DFT results

Compound; Case; Method; Remark; Result
one Ga atom on free-standing monolayer 1H-MoTe2 with one Te vacancy in the upper face; -; RPBE on r2SCAN+rVV10 geometries; not checked against measurements; "permeation barrier through the sheet from the upper side, relative to the adsorption site where the atom lands 3.28 eV; out-of-plane diffusion barrier across the sheet from the bottom side, from the landing site 2.01 eV"
isolated H atom on unsupported monolayer WSe2 (1H phase) with one upper-surface Se vacancy; -; r2SCAN+rVV10; "r2SCAN+rVV10 missed the one such barrier measured; the highest hop lies on one face, not in the crossing"; "E_b (from above, from the landing site) 2.43 eV; penetration barrier from the lower side, relative to the initially adsorbed state 0.29 eV; energy at the translocation transition state referenced to the gas-phase atom -0.18 eV; energy at the through-sheet transition state with respect to half a H2 molecule 2.15 eV"
Cd single atom on a free-standing 1H-WSe2 monolayer with a single O-for-Se substitution in the top Se layer; -; HSE06+rVV10 on r2SCAN+rVV10 geometries; not checked against measurements; "permeation barrier through the sheet from the upper side, relative to the adsorption site where the atom lands 5.53 eV; out-of-plane diffusion barrier across the sheet from the bottom side, from the landing site 5.34 eV"
one F atom on free-standing monolayer h-BN with a 21.8° tilt boundary of pentagons and heptagons, with B-B bonds; the relaxed defect's two sides differ, and one is called the upper; rev-vdW-DF2 on r2SCAN+rVV10 geometries; "r2SCAN+rVV10 missed the one such barrier measured; bonds of the sheet break open; partly strain, at r2SCAN+rVV10's lattice constant"; "E_b (from above, from the landing site) 3.32 eV; penetration barrier from the lower side, relative to the initially adsorbed state 2.86 eV; energy at the translocation transition state referenced to the gas-phase atom -0.19 eV; energy at the through-sheet transition state with respect to half a F2 molecule 0.99 eV; energy relative to an adatom on the pristine sheet, at the transition state for passing through 1.89 eV"
one Br atom on free-standing graphene with a four-atom hole (one C and its three neighbours) whose 6 rim atoms each carry one H; -; HSE06-D3(BJ) on r2SCAN+rVV10 geometries; "r2SCAN+rVV10 missed the one such barrier measured; the atom probably desorbs more easily than it passes; partly strain, at r2SCAN+rVV10's lattice constant"; E_a for sheet penetration from the landing site 2.03 eV
single Cr atom on unsupported pristine monolayer hexagonal BN at 2% equibiaxial tensile strain; -; rev-vdW-DF2 on r2SCAN+rVV10 geometries; "not checked against measurements; assumes that the spin changes freely"; barrier to cross the sheet from its landing position 5.33 eV
one Zr atom on free-standing monolayer h-BN with a 21.8° tilt boundary of pentagons and heptagons, with N-N bonds; -; rev-vdW-DF2 on r2SCAN+rVV10 geometries; "not checked against measurements; a trap on the path costs more to leave; from below, a trap on the path costs more to leave; the highest hop lies on one face, not in the crossing; assumes that the spin changes freely"; "permeation barrier through the sheet from the upper side, relative to the adsorption site where the atom lands 0.40 eV; out-of-plane diffusion barrier across the sheet from the bottom side, from the landing site 0.45 eV"
one S atom on free-standing graphene with a four-atom hole (one C and its three neighbours); -; r2SCAN+rVV10; "r2SCAN+rVV10 missed the one such barrier measured; bonds of the sheet break open; only between two bound sites, not for getting free; leaving the opening costs more"; E_a for sheet penetration from the landing site 0.06 eV